DFT results

We ran r²SCAN+U+rVV10 on C₄H₁₄Br₂N₂NiO₆ (P2₁/c) and found that its mean Bader basin volume (N) is 12.6 Å³, its mean Bader basin volume (H) is 3.3 Å³, its mean Bader basin volume (Ni) is 8.9 Å³, its mean Bader basin volume (C) is 6.5 Å³, its mean Bader basin volume (O) is 15.6 Å³ and its mean Bader basin volume (Br) is 38.9 Å³. When Hf₄Cu₂S (C2/m) is calculated with r²SCAN, the mean Bader basin volume (Hf) is 16.7 Å³, the mean Bader basin volume (Cu) is 19.9 Å³ and the mean Bader basin volume (S) is 19.8 Å³. We ran r²SCAN on AcHgH₂F₈ (P1̄) and found that its mean Bader basin volume (Hg) is 16.5 Å³, its mean Bader basin volume (Ac) is 20.9 Å³, its mean Bader basin volume (H) is 0.8 Å³ and its mean Bader basin volume (F) is 14.1 Å³. We ran r²SCAN on NaTi₂N₃ (Cmcm) and found that its mean Bader basin volume (Na) is 8.0 Å³, its mean Bader basin volume (Ti) is 8.2 Å³ and its mean Bader basin volume (N) is 16.3 Å³. We ran r²SCAN on LaIn(AsO₄)₂ (I4̄) and found that its mean Bader basin volume (La) is 16.8 Å³, its mean Bader basin volume (In) is 11.9 Å³, its mean Bader basin volume (As) is 7.1 Å³ and its mean Bader basin volume (O) is 12.8 Å³. We ran r²SCAN on Y₆BS₅ (C2/m) and found that its mean Bader basin volume (Y) is 15.2 Å³, its mean Bader basin volume (B) is 25.0 Å³ and its mean Bader basin volume (S) is 27.2 Å³. When YFe₅P₃ (Pnma) is calculated with r²SCAN, the mean Bader basin volume (Y) is 13.6 Å³, the mean Bader basin volume (Fe) is 11.1 Å³ and the mean Bader basin volume (P) is 16.9 Å³. We ran r²SCAN on ScTiAl (P6₃/mmc) and found that its mean Bader basin volume (Sc) is 12.7 Å³, its mean Bader basin volume (Ti) is 16.7 Å³ and its mean Bader basin volume (Al) is 27.4 Å³. We ran r²SCAN+rVV10 on C₄H₅BrN₂S (Pca2₁) and found that its mean Bader basin volume (C) is 9.7 Å³, its mean Bader basin volume (H) is 4.6 Å³, its mean Bader basin volume (N) is 13.7 Å³, its mean Bader basin volume (S) is 34.0 Å³ and its mean Bader basin volume (Br) is 41.6 Å³. When Zr₂₀Ge₁₃ (P2/m) is calculated with r²SCAN, the mean Bader basin volume (Zr) is 16.6 Å³ and the mean Bader basin volume (Ge) is 24.6 Å³. We ran r²SCAN on Mg₃Ga₂Sn (P4/mmm) and found that its mean Bader basin volume (Mg) is 7.1 Å³, its mean Bader basin volume (Ga) is 32.1 Å³ and its mean Bader basin volume (Sn) is 35.9 Å³. When HgInS (C2/m) is calculated with r²SCAN+rVV10, the mean Bader basin volume (Hg) is 32.7 Å³, the mean Bader basin volume (In) is 22.5 Å³ and the mean Bader basin volume (S) is 27.8 Å³. We ran r²SCAN+U+rVV10 on K₃Na₃CuBr₈ (C2/m) and found that its mean Bader basin volume (K) is 21.4 Å³, its mean Bader basin volume (Na) is 9.7 Å³, its mean Bader basin volume (Cu) is 13.0 Å³ and its mean Bader basin volume (Br) is 41.6 Å³. When WFe₅Pt₆ (Cmmm) is calculated with r²SCAN, the mean Bader basin volume (W) is 13.1 Å³, the mean Bader basin volume (Fe) is 10.2 Å³ and the mean Bader basin volume (Pt) is 17.5 Å³. We ran r²SCAN on Bi2(CO3)3 (I213) and found that its mean Bader basin volume (Bi) is 17.3 Å³, its mean Bader basin volume (C) is 3.4 Å³ and its mean Bader basin volume (O) is 15.4 Å³. We ran r²SCAN on Sc₂MnFeGe₂ (Ibam) and found that its mean Bader basin volume (Sc) is 11.7 Å³, its mean Bader basin volume (Mn) is 13.6 Å³, its mean Bader basin volume (Fe) is 14.3 Å³ and its mean Bader basin volume (Ge) is 25.5 Å³.